a (1 1 0)-oriented Cu2HgSiSe2Te2 surface (space group Fmm2, No. 42) (film thickness 14.8 Å) was studied in PBEsol, where its work function φ equals 4.97 eV.

a (1 1 0)-oriented TiRh8 surface (space group I4/mmm, No. 139) (film thickness 22.8 Å) was studied in HSE06, where its work function φ equals 4.80 eV.

a (1 0 0)-oriented CrAl surface (space group P4/nmm, No. 129) (film thickness 11.9 Å) was studied in HSEsol, where its work function φ equals 4.27 eV.

Within vdW-DF2, a (0 0 1)-oriented MnP-type NiSi surface (film thickness 13.8 Å) is found to have a work function φ of 4.95 eV. Measurements on NiSi (Pnma) find a work function of 4.84 eV (approximate value).